A nitrogen dopant on an oxygen site next to an aluminum dopant on a zirconium site in HfO₄Zr (space group No. 7) (polar o-phase, alternating Hf/Zr (001) layers, q = +1, 3-coordinate O site, defect point group C1) was studied in HSE06 at r2SCAN's lattice, where its d(N–O) at the defect equals 1.400 Å and its mean Al–O distance (defect Al to 2 O neighbours) equals 1.831 Å. Within HSE06 hybrid DFT, a magnesium dopant on a gallium site next to an arsenic dopant on a nitrogen site in wurtzite GaN (charge 0, spin 1/2, about C3v symmetry, nucleus: As with 3 Ga at 2.28 to 2.29 Å and 1 Mg at 2.52 Å, part of the defect and with the most spin) (remark: the isotropic part lacks core polarization; in a test radical the isotropic part was over 25% off the all-electron value) is found to have an A_iso(⁷⁵As) of 112 MHz and an axial hyperfine interaction parameter b for ⁷⁵As (where A∥ = a + 2b) of 209 MHz. Within LAK on r2SCAN geometries, an O atom (bonded to 2 In and 2 Ga; to 2 In and 1 Ga without the defect; 3.28 Å from the defect) at an O vacancy holding two H (charge 0; as two H on metals; the missing O was bonded to 2 In, 1 Ga and 1 Zn; nearest metals Zn at 1.7 Å, Ga at 2.0 Å, In at 2.8 Å, In at 2.8 Å and In at 3.2 Å) in a-InGaZnO (In:Ga:Zn = 3:2:1) (remark: such values missed their lab check; a learned potential made the glass; includes a lasting rearrangement of the glass) is found to have a NQCC C_Q for ¹⁷O of -1.74 MHz. the reaction Rh(EtCp)(cod)* → Rh(cyclo[C(CHCH3)CHCHCHCH])(cod)* + H* on Rh(211) precovered with 7.9 NH per nm² (1.78 nm² cell, cod: 1,5-cyclooctadiene) was studied in harmonic transition-state theory on rev-vdW-DF2 (remark: this method missed its lab check on clean surfaces' barriers; may be too fast, as any rise to the separated fragments isn't counted), where its log10 of the forward rate coefficient in s⁻¹ at 200 °C equals 5.9, its log10 of the forward rate coefficient in s⁻¹ at 300 °C equals 7.0 and its log10 of the forward rate coefficient in s⁻¹ at 400 °C equals 7.8. the product complex of the gas-phase ligand exchange TaH2(CH3)Cl2 + SiH4 → TaH3Cl2 + SiH3CH3 (singlet) was studied in ωB97X-D3(BJ), where its scissile Ta–C bond distance equals 4.03 Å, its MBO(Ta–C) for the bond broken during the reaction equals 0.00, its scissile Si–H bond distance equals 2.12 Å, its MBO(Si–H) for the bond broken during the reaction equals 0.16, its Ta–H distance (bond formed in the reaction) equals 1.77 Å and its MBO(Ta–H) for the bond formed during the reaction equals 0.76. a single Al adatom on monolayer WSe2 was studied in HSE06+D3(BJ)//r2SCAN+rVV10 (remark: the same calculation in r2SCAN+rVV10 missed its lab check on metal adatoms; D3's coefficients switch near this geometry; the program warned about an electronic state), where its adatom adsorption energy E_ads (gas-phase atom as zero, negative if bound) equals -1.151 eV. Within r2SCAN meta-GGA, AsB (space group No. 216) (pure shear stress on the (110) plane in the [001] direction) is found to have a minimum B–As distance at maximum stress among atoms that are neighbors in the unstrained crystal of 1.98 Å and a maximum B–As bond length at peak stress (bonds as defined in the unstrained crystal) of 2.41 Å. The etch step *AlF2 + HF(g) → *AlF2-F + H (on 1 O), where F is shared with Al (HF splitting its H-F bond; once the site has reacted with 2 HF) on bare α-Al2O3(0001) (1.37 nm² cell) was studied in ωB97M-V//r2SCAN+rVV10 (remark: not checked against measurements), where its reaction energy with the separated reactants as the zero of energy equals -3.42 eV. Within DFT-LDA, polar orthorhombic (Pca21) HfO2 with Sc on 6.25% of the cation sites and compensating vacancies on 1.56% of the O sites ((001) film at -2% biaxial strain, one quasi-random Hf30Sc2O63 cell, uniform polarization reversal with oxygen crossing the cation planes, through Pbcm) (remark: the same calculation in r2SCAN+rVV10 missed its lab check; real films switch at far lower fields) is found to have a theoretical intrinsic coercivity from the steepest slope of the polarization-reversal path, forward of 22.5 MV/cm and a homogeneous-switching coercive field from the path's steepest slope, backward of 23.7 MV/cm. Within optB88-vdW on rev-vdW-DF2 geometries, an ordered monolayer of the phosphonic acid C6H7O3P (R-PO(OH)2 → RPO3H* + ½ H2, R = phenyl) on pristine (111) facet of Pt (3.75 molecules/nm², 1 per cell) (remark: this kind of calculation missed its lab check; such changes were mostly too negative; noisy by about 0.05 eV) is found to have a work-function modification Δϕ due to the coating of -1.91 eV. A titanium dopant on an indium site next to a nitrogen dopant on an oxygen site in cubic In₂O₃ (charge +1, spin 1/2, on the In site with 6 O at a mean 2.19 Å, about C1 symmetry, nucleus: Ti with 5 O at 1.90 to 2.19 Å and 1 N at 2.02 Å, part of the defect, 2.02 Å from the atom with the most spin) was studied in r2SCAN on HSE06 geometries (remark: this charge is never the stable one), where its ∫(ρ↑ − ρ↓) dV over the atom's Voronoi cell equals -0.029 electrons. ZnEt2 adsorbed on hydroxylated tetragonal SrTiO3(001), SrO-ended, with 3.3 OH that bridge two Sr and 3.3 lattice OH per nm² (molecular adsorbate, areal density 0.83 nm⁻²) was studied in r2SCAN+rVV10 (remark: the real surface's reconstruction is left out; the surface is metastable, as it has a lower form; a bond of the surface opens), where its shortest C-Sr bond length between adsorbate and surface equals 2.86 Å, its shortest Zn-O bond length between adsorbate and surface equals 2.04 Å and its largest change in Zn–C bond distance upon adsorption equals 0.115 Å. Within RPBE + defect scattering theory, a vacant titanium site next to interstitial oxygen in SiTi (space group No. 62) (remark: not checked against measurements; only the initial slope, as a whole at.% may add far less) is found to have an average residual resistivity per at.% over crystal directions, dilute limit of 112 μΩ cm per at.%. the gas-phase dissociative ionization e⁻ + CrO2H(NMe2) → Cr(O)H(NMe2)⁺ + O + 2 e⁻ was studied in CCSD(T)//ωB97X-D3(BJ) (remark: not checked against measurements; some of this molecule's thresholds have a large triples correction), where its thermodynamic threshold energy at 0 K equals 14.05 eV. Within PBEsol ΔSCF on r2SCAN+rVV10 geometries, a surface Ti atom (bonded to 5 N, and to N of the adsorbate; 0.1 Å below the adsorbate-free surface's top heavy atom) beside intact adsorbed HNEtMe on bare, unpassivated (100) TiN (adsorbed at an areal density of 0.86/nm²) (remark: its lab check passed, but had no case like this; its calibration, in a metal, may not carry over) is found to have a Ti 2p3/2 core-level binding energy relative to EF (calibrated against one experimental peak) of 454.88 eV. Within LC-ωPBE-D3(BJ)/SMD//B3LYP-D4, Hf–N bond scission in HfF₃-NHHf(OH)₃ (oxidized Hf nitride surface cluster) by aqueous H₂O₂ with retention of the O–O bond (pathway with the entering group first bound to the metal, at 1 M etchant with 3 more explicit waters) (remark: this method missed its lab check; includes the metal's uptake of water; the metal may hold too few waters; forms with a further bridge, which can be much lower, were left out) is found to have a product-complex free energy at 25 °C, referenced to the free reactants of -257.8 kJ mol⁻¹.